amorphous SiO2 with 4.1 OH per nm², 1-octanethiol adsorbed, 2.90 nm² cell; optB88-vdW//r2SCAN+rVV10 (remark: not checked against measurements; one patch of a glass that a learned potential made; the slab has a lower form); molecular adsorption energy (negative if bound): -1.32 eV
β-Si3N4(0001) with 6.0 × 10¹⁴ cm⁻² OH and 6.0 × 10¹⁴ cm⁻² NH, MoO2Br2 adsorbed, supercell area of 1.50 nm²; rev-vdW-DF2//r2SCAN+rVV10 (remark: not checked against measurements; the slab has a lower form); molecular adsorption energy (negative if bound): -0.64 eV
clean (0001) facet of Ru, RuO4 adsorbed on a full inhibitor layer of acetylacetone (enol) (bound by Hacac → C5H7O2* + ½ H2; 2.5 per nm²), less one molecule per cell,, supercell area of 1.57 nm²; optB88-vdW//r2SCAN+rVV10 (remark: not checked against measurements); molecular adsorption energy (negative if bound): -4.12 eV
amorphous Al2O3 with 7.2 OH/nm², MoO2Cl2 adsorbed on a full inhibitor layer of acetylacetone (enol) (bound by Hacac + OH* → C5H7O2* + H2O; 3.6 per nm²), less one molecule per cell,, supercell area of 1.11 nm²; optB88-vdW//r2SCAN+rVV10 (remark: not checked against measurements; it binds more strongly between the inhibitors; one patch of a glass that a learned potential made; the slab has a lower form); molecular adsorption energy (negative if bound): -0.47 eV
bare W(110), TaCl5 adsorbed on a full inhibitor layer of (dimethylamino)trimethylsilane (bound by SiMe3(NMe2) → SiC5H14N* + ½ H2; 2.0 per nm²), less one molecule per cell,, 1.48 nm² cell; r2SCAN+rVV10 (remark: not checked against measurements); molecular adsorption energy (negative if bound): -5.15 eV
bare Mo(110), benzenethiol adsorbed, 1.12 nm² cell; optB88-vdW//r2SCAN+rVV10 (remark: not checked against measurements); molecular adsorption energy (negative if bound): -3.12 eV
clean TiN(100) surface, tetrakis(dimethylamido)molybdenum adsorbed on a full inhibitor layer of acetic acid (bound by AcOH → C2H3O2* + ½ H2; 5.6 per nm²), supercell area of 1.78 nm²; r2SCAN+rVV10 (remark: not checked against measurements; its electronic state is in doubt); molecular adsorption energy (negative if bound): -0.53 eV
clean (111) facet of Cu, trichloro(cyclopentadienyl)hafnium adsorbed, supercell area of 0.88 nm²; RPBE//r2SCAN+rVV10 (remark: not checked against measurements); molecular adsorption energy (negative if bound): 1.16 eV